First-principles data

CsCrP2Se7 (C2, monoclinic), ε_[100] = -0.5%, uniaxial | GGA-PBE | maximum atom-resolved spin moment: 2.843 Bohr magnetons | energy difference ΔE with respect to the unstrained lattice: 0.109 meV/atom | uniaxial tensile stress (negative in compression): -0.203 GPa